## O/Pt(111) (ε = +1%)
the mean of r2SCAN and BEEF-vdW results
adsorption energy E_ads of O at 1/4 monolayer: -1.16 eV
differential adsorption energy of oxygen on going from 1/4 to 1/2 monolayer: -0.67 eV
ΔWF at 1/4 ML coverage: 0.14 eV
vertical vibrational frequency of oxygen at a coverage of 1/4 monolayer: 442 1/cm
energy to exchange the top two layers with adsorbed oxygen: 0.00 eV atom⁻¹

## O/Os(0001)
BEEF-vdW (VASP, free layers: 2, k points: 12, layers: 4) results
adsorption energy E_ads of O at 1/4 monolayer: -2.41 eV
differential adsorption energy of oxygen on going from 1/4 to 1/2 monolayer: -1.95 eV
energy of adsorption of additional oxygen from 1/2 up to 1 monolayer coverage: -1.32 eV

## O/Cu(111) (ε = +2.7%)
RPA (GPAW, free layers: 2, k points: 12, layers: 4) results
adsorption energy E_ads of O at 1/4 monolayer: -1.56 eV
differential adsorption energy of oxygen on going from 1/4 to 1/2 monolayer: -0.25 eV

## oxygen on a monolayer of Ir on Rh(111) at +2% strain
the mean of r2SCAN and BEEF-vdW results
adsorption energy E_ads of O at 1/4 monolayer: -1.73 eV
energy to exchange the top two layers with adsorbed oxygen: -0.24 eV atom⁻¹